monoclinic HfO2 (P21/c), B on Hf's site, charge 0, spin 1/2, about C1 symmetry, nucleus: O with 3 Hf at 2.11 to 2.23 Å and 1 O at 2.19 Å, with the most spin by PBEsol on HSE06 geometries -> ¹⁷O isotropic hyperfine coupling constant -20.2 MHz, anisotropic ¹⁷O hyperfine coupling constant b (A∥ = a + 2b) -82.7 MHz, quadrupolar coupling constant χ of oxygen-17 -7.88 MHz, N↑ − N↓ in the atom's Voronoi cell 0.537 electrons
α-quartz SiO2 (P3221), P–H complex (P_Si–H_i), charge +1, spin 1/2, about C1 symmetry, nucleus: O with 2 Si at 1.62 Å, 3.22 Å from the atom with the most spin by PBEsol on HSE06 geometries (remark: this charge is never the stable one) -> ¹⁷O isotropic hyperfine coupling constant -8.37 MHz, anisotropic ¹⁷O hyperfine coupling constant b (A∥ = a + 2b) -2.09 MHz, quadrupolar coupling constant χ of oxygen-17 -4.98 MHz, N↑ − N↓ in the atom's Voronoi cell 0.020 electrons